At the PET-MAD-S 1.6 (machine-learned potential) level, the (11$\bar{2}$0) face of trigonal C$_{2}$Si (P3m1, #156) (4.4 Å thick layer) shows a surface formation energy of 2.3 J m⁻². According to DFT-PBEsol, the (11-20) surface of w-BN (P63mc) (8.9 Å film) has a mean NN distance of 1.507 Å, a slab thickness d between the centres of the outermost atoms of 7.545 Å and a min. internuclear distance of 1.414 Å. At the DFT-PBEsol level, a neutral Mg vacancy (site 2 of 2) in Mg3Zn2O5 (R-3m) (40-atom cell) (remark: doubtful: the moment doesn't fit the electron count, so bands are partly filled on this k-mesh) shows a net magnetic moment of the simulation cell (spin only) of 1.656 μ_B and a largest local spin magnetic moment μ$_{spin}$ of 0.152 μ_B. According to rSCAN, monoclinic ZrTiSi$_{2}$O$_{8}$ (Pm, #6) (remark: doubtful) has an orientationally averaged effective hole mass (harmonic average) of 2.124 m_e. According to DFT (LDA), a free-standing 2D crystal of rhombohedral SnZnTe$_{2}$ (tin zinc telluride) (R3m, #160) (2 ML) (remark: doubtful) has an E$_{vac}$ − E$_{VBM}$ of 4.4 eV. At the DFT-PBEsol level, the (100) face of orthorhombic PdNiSi$_{2}$ (palladium nickel silicide) (Pmn2$_{1}$, #31) (5.1 Å thick layer) shows an E$_{vac}$ − E$_{F}$ of 4.6 eV. According to PW91, a slab model of the (001) surface of intermetallic CoPt (~9 Å thick ({10-10} of the parent hexagonal lattice), outermost Pt replaced by Si) has a magnetization M of 0.6 μ_B/atom. According to RPBE, the neutral point defect W$_{\mathrm{Si}}$ in hexagonal WSiC$_{2}$ (P6$_{3}$mc, #186) (32-atom simulation cell, with respect to the elemental phases) (remark: doubtful: it includes the strain energy of another functional's geometry) has an E$_{f}$ of 1.4 eV.